Simulation summary

## LaLuO3 [Pnma], temperature: 300, grain: 20, mass of: Lu, mass: 27.0
Boltzmann equation in the hybrid HSE06, with Lu's mass set to 27 results
off-diagonal share of the phonon thermal conductivity at room temperature in an HSE06 BTE calculation with the mass of one atomic species changed: 22.06 %
four-phonon scattering fraction for heat-carrying phonons at room temperature (BTE, HSE06, one element's mass changed): 19.7 %
phonon mean free path at 50% cumulative lattice thermal conductivity at room temperature (BTE, HSE06, one element's mass changed): 7.4 nm
κ_L along a at room temperature (HSE06 BTE, one element's mass changed): 2.53 W m-1 K-1
BTE-calculated LTC along the b axis at room temperature using the HSE06 hybrid functional with one element assigned a different mass: 2.90 W m-1 K-1
lattice thermal conductivity along the c axis at room temperature (BTE, HSE06) with the atomic mass of one element altered: 2.65 W m-1 K-1

## SrZn₂O₃ [Immm]
hybrid DFT (HSE06) results
net magnetic moment μ: 0.00 μ_B/atom

## Ta₃VO₈ [Cm]
DFT (r2SCAN) results
average volume per atom: 13.1 Å3/atom

## HgCd3Te4 [I-42m]
hybrid DFT (HSE06) results
calculated smallest valence-to-conduction band separation at the same k-point: 1.15 eV
lab value: Cd0.75Hg0.25Te (alloy, F-43m): optical gap 1.03 eV (film, electrodeposited, annealed at 300 C, optical absorption)

## Y2GaP [Cmcm]
DFT (r2SCAN) results
modulus of rigidity: 50 GPa
Young's modulus of elasticity: 124 GPa

## IrAs3O9 [C2/c]
DFT (r2SCAN) results
ρ_calc: 5.17 g/cm^3
formation energy with respect to competing phases: 109 meV atom⁻¹
E_coh: 4.22 eV atom⁻¹

## Rh2SnAs [P-6m2]
DFT (r2SCAN) results
formation energy per atom: -0.44 eV atom⁻¹

## stannite Cu₂CdSiTe₄ [I4̄2m]
strained cells' levels (r2SCAN, without spin-orbit coupling) results
CBM deformation potential E_def: 5.0 eV

## HfPd₅ [Cmmm]
DFT (r2SCAN) results
electrical resistivity at 300 K: 6.4 micro-ohm cm

## Ba2RhCu [P63/mmc]
DFT (r2SCAN) results
r2SCAN resistivity of a square wire of width 8 nm at room temperature, including any spin-orbit correction: 51.1 micro-ohm cm
electron Drude lifetime τ_D at room temperature from r2SCAN, with spin–orbit correction if any: 49.3 fs
r2SCAN Ziman electron-phonon resistivity at 77 K, SOC-corrected where applicable: 5.02 micro-ohm cm
unscreened plasma frequency ω_p from the r²SCAN functional: 2.07 eV
temperature coefficient of the phonon-limited resistivity at room temperature (r2SCAN, with any spin-orbit correction): 0.343 % per K
maximum-to-minimum directional resistivity ratio from r2SCAN with any spin-orbit coupling correction: 1.58

## PbB₄O₇ [Pmn2₁]
r2SCAN+rVV10 results
max. principal κ_L (300 K, BTE, r2SCAN): 11.74 W m-1 K-1

## Nb4NiGe [P4/mcc]
DFT (r2SCAN) results
lowest principal value of ρ_e-ph at room temperature from r2SCAN with any correction for spin-orbit interaction: 73.55 micro-ohm cm

## HgZnO2 [R-3m]
an optimally tuned hybrid (PBE-based) results
tuned SR EXX fraction: 20.3 %
spatial spread of the Wannier orbital on which the hybrid functional is tuned: 1.04 Å²

## HfPdCuIn [F4̄3m]
r2SCAN+rVV10 results
ρ_calc: 11.57 g/cm^3
formation energy with respect to competing phases: -6 meV atom⁻¹
E_coh: 4.97 eV atom⁻¹
electronic DOS g(E_F): 0.35 per eV per atom

## Nb2Se [C2/m]
DFT (r2SCAN) results
spin polarization P of the electric current (P < 0 for minority spin): 0.00 %
min. plasma freq. over all directions: 2.13 eV
maximum directional plasma frequency ω_p,max: 2.74 eV
resistivity–MFP product: 26.2 10⁻¹⁶ Ω m²
resistivity–mean free path product along the most favorable axis: 21.9 10⁻¹⁶ Ω m²
(ρλ)_max (worst axis): 31.2 10⁻¹⁶ Ω m²

## CdGe2I6 [P-31m]
HSE06+D3 results
calculated smallest valence-to-conduction band separation at the same k-point: 2.86 eV
calculated SOC-corrected band gap: 2.35 eV
ρ_calc: 5.54 g/cm^3
formation energy with respect to competing phases: 5 meV atom⁻¹

## SiS₂ [P2₁/c]
Boltzmann equation in r2SCAN+D4 results
relative coherence contribution to the lattice thermal conductivity at room temperature (BTE, r2SCAN): 2.00 %
orientation-averaged phonon thermal conductivity at room temperature from r²SCAN Boltzmann transport calculations: 4.62 W m-1 K-1
mean phonon Γ/ω (r2SCAN+vdW, 300 K): 0.8 %
lattice thermal conductivity along the least conductive direction at room temperature (BTE, r2SCAN): 1.10 W m-1 K-1
ratio of the largest to the smallest principal lattice thermal conductivity at room temperature in r2SCAN with van der Waals interactions: 7.22

## tetragonal scheelite BiVO₄
r2SCANh results
net magnetic moment μ: 0.00 μ_B/atom

## monoclinic RbTaO₃
G0W0 from r2SCAN (with r2SCAN's spin-orbit coupling added) results
calculated G0W0+SOC direct–fundamental gap difference: 0.08 eV

## FeVO₄·H₂O [P1̄]
r2SCAN+U results
compression modulus: 64 GPa

## AlGeSe(0001) surface [R3̄m]
DFT (r2SCAN) results
specific surface energy: 0.03 J m⁻²

## Aurivillius-phase Sr₂Bi₄Ti₅O₁₈ [Aea2]
r2SCAN+rVV10 results
formation energy per atom: -2.76 eV atom⁻¹

## Fe₈Al₃(101̄1) surface [R3̄m]
DFT (r2SCAN) results
specific surface energy: 2.32 J m⁻²

## B2 ScAl [Pm3̄m]
DFT (r2SCAN) results
v_F (rms): 5.25 10⁵ m/s
a-axis plasma frequency: 3.67 eV
plasma frequency ω_p along b: 3.67 eV
ħω_p,c: 3.67 eV